First-principles data

HSE06 predicts that a slab model of the (101̄0) surface of AlK₂F₆ (about 10 Å thick (on the ordered crystal's own axes)) has a calculated band gap of 0.0 eV.